Simulation summary

compound	symmetry	system	theory	heat of formation [eV atom⁻¹]
Cu2Ni2O5	Pna21	-	r2SCAN+U	-0.95
MnFeF5	#67	-	r2SCAN+U	-2.73
In5Ge3	#164	-	r2SCAN	0.01
fcc nickel	-	spin-paired calculation	r2SCAN	0.12
ScGaO2	#166	-	r2SCAN	-2.60
In2GeTe4	#147	-	r2SCAN+rVV10	-0.31
Na4Mg4Pb3	I-4m2	-	r2SCAN	-0.19
Ca3Y2Sb4	#9	-	r2SCAN	-1.29
ScV2Ge	#123	-	r2SCAN	-0.48
Al2WO6	#150	-	r2SCAN	-2.81
zinc antimony nitride (Zn2SbN3)	#44	-	r2SCAN	0.04
AlHfBO5	P4/nmm	-	r2SCAN	-3.03
HfFe4Si2	#136	spin-paired calculation	r2SCAN	-0.15
Sc2CrMoN4	P1	-	r2SCAN	-1.40
Ba2MoN2	#129	-	r2SCAN	-0.51
gallium bismuthide (GaBi)	#58	-	r2SCAN+rVV10	0.07
ScCr2Co	#160	-	r2SCAN	-0.04
Zr7O10(NO)F9	#158	-	HSE06	-3.23
Sr3NiZn2Sb4	#28	-	r2SCAN	-0.75
NbMoC2	R-3m	-	r2SCAN	-0.31
CuInAlTe4	P1	-	r2SCAN+rVV10	-0.33
Mg2NbN3	#40	-	r2SCAN	-1.07
Pb7C2	#11	-	r2SCAN	0.04
Bi2NiS5	P-1	-	r2SCAN+rVV10	-0.34
La4Ti2ReO12	#148	-	HSE06	-3.18
TlYNbO2	P3	-	r2SCAN	-2.20
Sr2Ag2O3	#59	-	r2SCAN	-1.77
Mn3AlAs3	#156	-	r2SCAN+rVV10	-0.40
SnSiF	#13	-	r2SCAN+rVV10	-1.32
MgSc2SiN4	#11	-	r2SCAN	-1.47
CsKSe	#62	-	r2SCAN	-1.32
MgTa2Mn	#123	-	r2SCAN	0.06